Calculated properties

Pb3ZrTi2O9 in P4mm; DFT-PBE; m_h* (harmonic average over directions): 0.509 m0
rhombohedral YAlO3 (yttrium orthoaluminate) in R32; DFT-PBEsol; static k value: 18.0 [measured: YAlO3 (Pnma): static permittivity = 15.7 (at microwave frequency)]